First-principles data

Al3Sc (scandium trialuminide) (Pm-3m, no. 221), P bound to the Sc vacancy, P coordination: 8 Al + 1 Sc, vacancy E_f included, P ref.: PH3 with H2 evolved, Sc ref.: pure element by r2SCAN (remark: not checked against measurements) → heat of solution without zero-point correction 3.04 eV, solution energy E_sol including zero-point energy 2.85 eV
low-density amorphous SiO2 network, one Xe atom, deepest energy well in a single cell, centered 3.75 Å from the closest atom of the undisturbed matrix, with a closest contact of 3.76 Å between Xe and O by r2SCAN on r2SCAN+rVV10 geometries (remark: not checked against measurements; the glass is a bond-switching model) → solution energy (relative to the free gas, negative if bound) -0.10 eV
one excess Ru atom in hydrogenated a-SiCN at 21 at.% H, +4 charge state, Fermi level at the middle of the gap, averaged over supercells using the most stable site in each by r2SCAN+rVV10 on r2SCAN geometries (remark: not checked against measurements; the glass is a bond-switching model; the guest binds to a flaw of the glass in some cells; the glass settled further in some cells; charge or spin leaves the guest in some cells) → solution energy relative to bulk Ru 7.98 eV, solution energy relative to an isolated Ru atom 1.31 eV
NiAl (nickel monoaluminide) (Pm-3m, no. 221), tantalum dopant on a nickel site, element-rich limits at μ_i = μ_i(pure element) or where a vacancy formation energy reaches zero, other compounds neglected by PBEsol on r2SCAN geometries (remark: not checked against measurements) → Ta impurity formation energy in the Ni-rich limit, referenced to bulk Ta 2.97 eV, Ta impurity formation energy in the Al-rich limit, referenced to bulk Ta 1.86 eV